DFT results

Cu2SiS3 (Imm2) by PET-MAD-S 1.6 (machine-learned potential) -> energy relative to the Cc order 8.089 meV/atom
GaAlSSe2 (#8), Cm site ordering, fraction of unlike pairs = 57% by vdW-DF3-opt1 (remark: doubtful: it includes the strain energy of another functional's geometry) -> energy relative to the Cc order -1.337 meV/atom
Hg3SeTe2 (#8), ordered variant in Imm2 by Stillinger-Weber (force field) -> energy relative to the Cc order 0.287 meV/atom
Al2InAs3 (#8), ordered variant in Imm2 by WC (remark: doubtful: it includes the strain energy of another functional's geometry) -> energy relative to the Cc order 2.400 meV/atom